Q: What does SG4 give for Hg2SeTe (R3m)?
A: The lowest optical phonon at the zone centre (negative if imaginary) is 17.95 cm⁻¹.

Task: estimate the PBEsol result for Cs2RbRhF6 (R-3, No. 148) (applied [11-20]–[0001] shear of +1.5%).
Answer: lowest optical phonon at the zone centre (negative if imaginary) 10.19 cm⁻¹, mean electronic relative permittivity 2.559 and long-wavelength refractive index (mean over directions) 1.600

Q: What does PBEsol give for Cd2HgZn3O6 (P3m1, No. 156) (cell parameters taken from Mg2HgZn3O6)?
A: The lowest optical phonon at the zone centre (negative if imaginary) is -47.54 cm⁻¹.

Task: estimate the PET-OMat-S (machine-learned potential) result for Cd4HgS4Te (Imm2, No. 44).
Answer: lowest optical phonon at the zone centre (negative if imaginary) 26.81 cm⁻¹